DFT results

## α-cristobalite SiO2(101) with 4.9 single silanols per nm², band of the bend of OH bonded to Hf and In (one mode per cell) at the reacting site after the step Hf-O-H* + InMe3 → Hf-O-InMe2* + CH4 (earlier: HfCl4 binds at O-H and loses Cl as HCl, then H2O replaces the grafted group's Cl with OH, releasing HCl (three times)), 1.6 nm² cell
r²SCAN+rVV10 results
remark: the product may have lower forms
share of the named motion in the band: 59 %

## amorphous InGaZnO₄ generated with a cooling rate of 270 K/ps, In atom (neighbours O at 2.09, 2.16, 2.21, 2.24 and 2.25 Å; H at 1.97 Å; nearest metal In at 3.19 Å; 1.97 Å from the defect) at an O vacancy with one H 3.7 Å away (charge 0; as H on metal; the missing O was bonded to 2 In and 1 Ga; the metals nearest to the vacant site are In at 2.0 Å, Zn at 2.2 Å, Zn at 2.6 Å, Zn at 2.7 Å and Ga at 2.9 Å)
LAK on r²SCAN geometries results
remark: a learned potential made the glass; it may ionize in a larger cell
net s spin on the atom (in its PAW sphere): 0.001 electrons
net p spin on the atom (in its PAW sphere): 0.003 electrons
net d spin on the atom (in its PAW sphere): 0.002 electrons